Calculated properties

Q: What does PBEsol give for ordered Sn0.625Si0.375 (P-43m)?
A: The enthalpy of mixing ΔH_mix with respect to pure Fd-3m silicon and Fd-3m tin is 135.7 meV atom⁻¹.

Task: estimate the GFN1-xTB (tight binding) result for Sn3Si (P-4m2).
Answer: enthalpy of mixing ΔH_mix with respect to pure Fd-3m silicon and Fd-3m tin 84.35 meV atom⁻¹